Formula  Space group  System  Functional  Remark  Result  lab value
Cl2 H4 Mn1 O2  C2/m, #12  -  hybrid DFT (HSE06)  -  net magnetic moment μ 0.56 μ_B/atom  -
S2 W1  -  P dopant on a S site (P_S) in a sheet, under -2% of biaxial strain in its plane, 1 in 24  DFT-PBE  -  ΔE_sub 1.89 eV  -
rock-salt ScN  Fm-3m, #225  neutral vacancy on the N sublattice (V_N), 32-atom cell  DFT-PBE  -  mean outward NN displacement Δr around the defect 0.075 Å; maximum atomic displacement in the host lattice 0.075 Å  -
S4 Sn1 Zr1  Imma, #74  neutral vacancy on the S sublattice (V_S) (next to 1 Sn and 2 Zr), 24-atom cell  MS2  -  calculated energy gap between occupied and unoccupied states 0.159 eV  -
VTaC2  R-3m  W substituting for V, 14.3% W  DFT-PBEsol  -  average DOS within approximately ±0.4 eV of the Fermi level 0.405 states/eV per atom  -
ordered Sn0.5Si0.5O2  Pc, #7  neutral O self-interstitial (O_i), 24-atom cell, from the pure elements  DFT-PBEsol  -  E_f 1.22 eV  -
Nb1 Si2  -  slab cut parallel to the (0001) plane, about 13 Å thick  DFT (LDA)  -  average DOS within approximately ±0.2 eV of the Fermi level 0.694 states/eV per atom  -
Mg1 O4 Si1 Zn1  Imma, #74  -  rigid-ion Morse (force field)  -  isotropic shear modulus μ (Hill approximation) 102.8 GPa; Young's modulus E in the Hill approximation 261.1 GPa; ω_max(Γ) of the simulation cell 885.2 cm⁻¹  -
ordered AlP0.75As0.25 (010) surface  Cm, #8  3.9 Å film  PBE+D3(BJ)  doubtful: it includes the strain energy of another functional's geometry  surface energy σ 0.96 J m-2  -
Ca4In4SbAs3  R3m  neutral Ca vacancy (site 2 of 2), 24-atom cell  DFT-PBEsol  -  calculated energy gap between occupied and unoccupied states 0.000 eV  -
α-NiS  P6_3/mmc, #194  -  DFT (r2SCAN)  -  average DOS within approximately ±0.2 eV of the Fermi level 0.648 states/eV per atom; Fermi velocity averaged over the Fermi surface 3.424 10⁵ m/s  -
Cd1 Mg1 O3 Zn1 (11-20) surface  P3m1, #156  9.4 Å film  DFT-PBE  -  nearest-neighbor distance averaged over all atoms 2.038 Å; distance between the top and bottom atomic planes of the slab 8.320 Å; minimum distance between any two atoms 1.880 Å  -
Ni2GeSi  P21/m  (010) surface, 5.1 Å film  DFT-PBE  -  average DOS within approximately ±0.2 eV of the Fermi level 0.507 states/eV per atom  -
ordered WS1.5Se0.5  Cm, #8  two-dimensional crystal, 1 layer  DFT (r2SCAN)  doubtful  CBM depth below vacuum 3.60 eV  -
ordered In0.75Al0.25P0.5As0.5  R3m, #160  Ge dopant on an As site (Ge_As) (next to 3 Al and 1 In), 12.5% Ge  DFT-PBE  -  calculated widest gap in the density of states around EF 0.272 eV; calculated energy gap between occupied and unoccupied states 0.000 eV  -
ordered Mo0.25W0.75S2  R3m, #160  two-dimensional crystal, 1 layer  DFT (LDA)  -  ionisation energy 6.03 eV  -
HfTi2N2O  I4mm  (110) surface, 6.5 Å film  DFT (LDA)  -  surface energy σ 1.59 J m-2  -
O2 Sn1  Cmmm, #65  under -2.4% of biaxial strain in the (110) plane  DFT-PBEsol  -  calculated widest gap in the density of states around EF 1.016 eV; calculated energy gap between occupied and unoccupied states 1.016 eV  unstrained O2 Sn1 (rutile, P42/mnm): band gap = 3.54 eV (298 K, direct)
CdHgSSe  R3m  (11-20) surface, 4.2 Å film  PET-OMat-S (machine-learned potential)  -  surface energy σ 0.16 J m-2  -
zinc-blende SiGe  F-43m  (110) surface, 4.0 Å film, hydrogen-capped  HSE06@PBE  -  CBM depth below vacuum 2.58 eV  -
Hg1 In2  I4/mmm, #139  -  DFT-PBEsol  -  lattice parameter a 3.419 Å; cell length c 12.59 Å; crystal density 9.707 g/cc; nearest-neighbor distance averaged over all atoms 3.162 Å; minimum distance between any two atoms 3.162 Å  -
TiNbCuAl5  P4/mmm  neutral Al-on-Ti antisite, 32-atom cell, from the pure elements  DFT-PBEsol  -  E_f 0.59 eV  -
karrooite (MgTi2O5)  Cmcm  (001) surface, 15.0 Å film  revTPSS  -  ionisation energy 6.03 eV  -
Al2 As3 Ga1 (010) surface  Imm2, #44  6.1 Å film  SCAN  -  ionisation energy 5.42 eV  -